Calculated properties

Crystal & Case & Theory & Remark & Result \\
\hline
CH3 adsorbed on a (10-15) ruthenium surface already carrying 1.8 ethylcyclopentadienyl ligands per square nanometer & cell cross-section 1.69 nm^2 & RPBE//rev-vdW-DF2 & the same calculation in rev-vdW-DF2 missed its lab check on clean surfaces & adsorption energy (negative if bound) -1.85 eV \\
Ir(EtCp)(chd) adsorbed on Ir(211) precovered with 7.7 NH per nm² & 1.82 nm² cell, chd: 1,3-cyclohexadiene & rev-vdW-DF2 & this method missed its lab check on clean surfaces; an adsorbate's ring lies on the surface, and has nearly left its metal & adsorption energy (negative if bound) -1.94 eV \\
SiH2(NEt2)2 adsorbed on Ge(100)-(2×1), with one OH and one H on each dimer, and every OH on the same side of the row & molecular adsorption, coverage 0.39 nm⁻² & rev-vdW-DF2//r2SCAN+rVV10 & not checked against measurements; at best metastable, as a reacted form is lower in r2SCAN+rVV10 & adsorption energy (negative if bound) -0.80 eV \\
HF adsorbed on Al-terminated D023-ZrAl3(110) & - & r2SCAN+rVV10//rev-vdW-DF2 & the same calculation in rev-vdW-DF2 missed its lab check; some starts fell apart, so it may be short-lived & adsorption energy (negative if bound) -0.31 eV \\
Ni(PF3)4 on Ni/Si-terminated NiSi(111) in the presence of preadsorbed N(CH3)2 (2.6 × 10¹⁴ cm⁻²) & cell cross-section 1.54 nm^2 & RPBE//rev-vdW-DF2 & the same calculation in rev-vdW-DF2 missed its lab check on clean surfaces & adsorption energy (negative if bound) 0.40 eV; change in adsorption energy from the clean surface (positive if weaker) 0.15 eV \\
CH3 on silicon-terminated CoSi2(111) with a pre-existing acetylacetonate (acac) coverage of 3.4 per nm² & 1.49 nm² cell, acac: acetylacetonate & RPBE//rev-vdW-DF2 & the same calculation in rev-vdW-DF2 missed its lab check on clean surfaces; the surface itself rearranges; the layer rearranges into a higher form than its reference, and a lower one may exist; the layer has a lower arrangement that the search missed & adsorption energy (negative if bound) -1.81 eV \\
Si3H8 adsorbed on Si-terminated NiSi2(111) precovered with 15.6 Si per nm² & 1.15 nm² cell & r2SCAN+rVV10//rev-vdW-DF2 & the same calculation in rev-vdW-DF2 missed its lab check on clean surfaces & adsorption energy (negative if bound) -0.45 eV; change in adsorption energy from the clean surface (positive if weaker) 0.06 eV \\
SiMe4 adsorbed on GaN(0001), with NH2 on three in four of the top Ga atoms and NH3 on the rest & coverage 0.95 per nm², intact & RPBE-D3//r2SCAN+rVV10 & not checked against measurements; the slab has an unscreened polarization field & adsorption energy (negative if bound) -0.37 eV \\
atomic F adsorbed on Ru/Si-terminated CsCl-type RuSi(110) precovered with 15.4 F per nm² & 0.97 nm² cell & rev-vdW-DF2 & this method missed its lab check on clean surfaces; the surface itself rearranges; the layer rearranges into a lower form than its reference; an adsorbed state may be short-lived; the layer has a lower arrangement that the search missed; the search may have missed a lower arrangement of the layer; may include a further rebuilding of the surface; the layer is metastable & adsorption energy (negative if bound) -3.98 eV \\
N2H4 adsorbed on bare β-Si3N4(0001) & coverage 0.67 per nm², intact & HSE06-D3//r2SCAN+rVV10 & not checked against measurements; the surface is metastable, as it has a lower form & adsorption energy (negative if bound) -3.09 eV \\
α-cristobalite SiO2(101) with 4.9 NH2 per nm² and adsorbed O2 & molecular adsorption, coverage 0.61 nm⁻² & rev-vdW-DF2//r2SCAN+rVV10 & not checked against measurements; the surface is metastable, as it has a lower form & adsorption energy (negative if bound) -0.13 eV \\
F2 adsorbed on bare rutile-phase TiO2(110) & molecular adsorption, coverage 0.87 nm⁻² & rev-vdW-DF2//r2SCAN+rVV10 & not checked against measurements; depends on the slab's thickness; at best metastable, as a reacted form is lower in r2SCAN+rVV10 & adsorption energy (negative if bound) -0.28 eV \\
TiCpCl3 adsorbed on Si-terminated C54-TiSi2(111) precovered with 8.8 Si per nm² & cell cross-section 1.36 nm^2 & optB88-vdW//rev-vdW-DF2 & the same calculation in rev-vdW-DF2 missed its lab check on clean surfaces & adsorption energy (negative if bound) -0.73 eV; change in adsorption energy from the clean surface (positive if weaker) -0.01 eV \\
Zr(NMe2)4 adsorbed on hydroxylated wurtzite ZnO(0001), with 5.6 bridging OH per nm² & molecular adsorption, coverage 0.92 nm⁻² & r2SCAN+rVV10 & not checked against measurements; the slab has an unscreened polarization field; a bond of the surface opens & adsorption energy (negative if bound) -3.35 eV \\
Hf(NEtMe)4 adsorbed on hydroxylated rutile SnO2(110), with 4.7 terminal OH and 4.7 bridging OH per nm² & molecular adsorption, coverage 0.58 nm⁻² & r2SCAN+rVV10 & not checked against measurements; the gap nearly closes, so it's sensitive to the cell and method; depends on the slab's thickness; at best metastable, as a reacted form is lower in r2SCAN+rVV10 & adsorption energy (negative if bound) -1.51 eV \\
Rh(acac)3 adsorbed on Rh(211) precovered with 5.6 NH per nm² & 1.78 nm² cell, acac: acetylacetonate & r2SCAN+rVV10//rev-vdW-DF2 & the same calculation in rev-vdW-DF2 missed its lab check on clean surfaces; the slab's lower magnetic state isn't used & adsorption energy (negative if bound) -1.66 eV \\
CH3 on Si-terminated tetragonal MoSi2(112) with 16.9 preadsorbed F atoms per nm² & cell cross-section 1.24 nm^2 & rev-vdW-DF2 & this method missed its lab check on clean surfaces; the surface itself rearranges; the layer rearranges into a higher form than its reference, and a lower one may exist; the layer has a lower arrangement that the search missed; may include a further rebuilding of the surface & adsorption energy (negative if bound) -1.78 eV; change in adsorption energy from the clean surface (positive if weaker) 1.06 eV \\
octafluorocyclobutane adsorbed on bare Cu(100) & molecular adsorption, coverage 0.99 nm⁻² & vdW-DF2 & the same calculation in r2SCAN+rVV10 missed its lab check & adsorption energy (negative if bound) -0.30 eV \\
atomic F on Mo3Si(110), Si termination, precovered by 17.7 F per nm² & cell cross-section 1.35 nm^2 & r2SCAN+rVV10//rev-vdW-DF2 & the same calculation in rev-vdW-DF2 missed its lab check on clean surfaces; the surface itself rearranges; the layer rearranges into a higher form than its reference, and a lower one may exist & adsorption energy (negative if bound) -3.76 eV; change in adsorption energy from the clean surface (positive if weaker) 1.16 eV \\
MoH2(EtCp)2 adsorbed on Mo(110) precovered with 9.1 CO per nm² & cell cross-section 1.75 nm^2 & RPBE//rev-vdW-DF2 & the same calculation in rev-vdW-DF2 missed its lab check on clean surfaces; an adsorbate's ring lies on the surface, and has nearly left its metal; an adsorbed state may be short-lived & adsorption energy (negative if bound) 1.32 eV \\
Ni(iPr-dad)2 adsorbed on Al/Ni-terminated NiAl(110) precovered with 0.6 iPr-dad per nm² & 1.64 nm² cell, iPr-dad: 1,4-diisopropyl-1,4-diazabutadiene & RPBE//rev-vdW-DF2 & the same calculation in rev-vdW-DF2 missed its lab check on clean surfaces & adsorption energy (negative if bound) 0.61 eV; change in adsorption energy from the clean surface (positive if weaker) 0.16 eV \\
XeF2 adsorbed on fluorinated bixbyite Y2O3(111), with 3.1 bridging F per nm² & coverage 0.52 per nm², intact & HSE06-D3//r2SCAN+rVV10 & not checked against measurements; at best metastable, as a reacted form is lower in r2SCAN+rVV10 & adsorption energy (negative if bound) -0.72 eV \\
TiI4 adsorbed on the Al-terminated Al3Ti(110) surface precovered with 17.1 Al atoms/nm² & cell cross-section 1.4 nm^2 & RPBE//rev-vdW-DF2 & the same calculation in rev-vdW-DF2 missed its lab check on clean surfaces; an adsorbed state may be short-lived; it may split as it lands & adsorption energy (negative if bound) -0.20 eV; change in adsorption energy from the clean surface (positive if weaker) 0.85 eV \\
HBr adsorbed on bare GaSb(110) & coverage 0.63 per nm², intact & r2SCAN+rVV10 & this method missed its lab check; at best metastable, as a reacted form is lower in r2SCAN+rVV10 & adsorption energy (negative if bound) -0.35 eV \\